Calculated properties

formula  symmetry  case  functional  remark  surface energy σ [J/m²]
W₅Ir₄Ni(101) surface  P4/mmm  t_film = 10.8 Å  r²SCAN  -  3.39
RhCu₅(010) surface  C2/m  t_film = 5.4 Å  r²SCAN  -  1.91
Ga₂Ti₂O₇(010) surface  P2₁/c  t_film = 4.9 Å  WC  doubtful: it includes the strain energy of another functional's geometry  0.78
Cd₂STe(100) surface  Pmn2₁  t_film = 8.7 Å  r²SCAN+D3(BJ)  -  0.42
tetragonal YC2  I4/mmm  (001) surface, 9.2 Å film  HSE  doubtful: it includes the strain energy of another functional's geometry  1.13
BaSi2  C2/m  (010) surface, 8.3 Å film  HSE  doubtful: it includes the strain energy of another functional's geometry  0.60
TiPdCuIn(110) surface  F4̄3m  t_film = 8.9 Å  MACE-MPA-0 (machine-learned potential)  -  1.23
Co₂PtNi₂(001) surface  C2/m  t_film = 4.0 Å  EAM (force field)  -  2.53